Computed values

Pd1 Pt1 Te4 (P2_1/c, monoclinic), V(Pd)[0] defect, 24-atom cell, from the pure elements
functional: PET-MAD-S 1.6 (machine-learned potential)
formation enthalpy: 0.50 eV

Hf4Al2CN (P-3m1), neutral C-on-N antisite, 32-atom cell, from the pure elements
functional: GGA-PBE
formation enthalpy: 1.23 eV

Nb1 S8 W3 (P-6m2, hexagonal), V(S)[0] defect (site 2 of 4), 36-atom cell, from the pure elements
functional: PBE+D3(BJ)
formation enthalpy: 3.60 eV

FeB-type LaSi (Pnma), neutral La vacancy, 32-atom cell, Si-rich
functional: DFT-LDA
remark: doubtful: it includes the strain energy of another functional's geometry
formation enthalpy: 1.88 eV

N2 Ti1 Zr1 (R-3m, rhombohedral), V(Ti)[0] defect, 28-atom cell, from the pure elements
functional: PET-OMAD-S (machine-learned potential)
formation enthalpy: 3.70 eV

Sn3ZnO4 (Pmm2), neutral O vacancy (next to 4 Sn), 32-atom cell, from the pure elements
functional: PBE+D3(BJ)
formation enthalpy: 3.98 eV

As2 Au1 Ba2 Pt1 (P-6m2, hexagonal), Au(Pt)[0] defect, 24-atom cell, from the pure elements
functional: PW91
remark: doubtful: it includes the strain energy of another functional's geometry
formation enthalpy: 0.19 eV

Al1 As6 Ga1 In4 (Cm, monoclinic), V(In)[0] defect (site 2 of 2), 36-atom cell, from the pure elements
functional: r2SCAN meta-GGA
formation enthalpy: 3.99 eV

Li1 Na1 Sc2 Te4 (P4/mmm, tetragonal), V(Te)[0] defect (next to 2 Li and 4 Sc), 32-atom cell, from the pure elements
functional: GGA-PBE
formation enthalpy: 2.52 eV

stishovite (silicon dioxide), F(i)[0] defect, 24-atom cell, O-rich
functional: PBEsol+D3(BJ)
remark: doubtful: it includes the strain energy of another functional's geometry
formation enthalpy: 4.89 eV

aluminium phosphide (I-4m2, tetragonal), V(P)[0] defect, under -2% of biaxial strain in the (001) plane, 32-atom cell, Al-rich
functional: MACE-MPA-0 (machine-learned potential)
formation enthalpy: 1.96 eV

silver subfluoride (Ag2F) (P-3m1, trigonal), Ag(i)[0] defect, 27-atom cell, Ag-rich
functional: PET-OMat-S (machine-learned potential)
formation enthalpy: 2.30 eV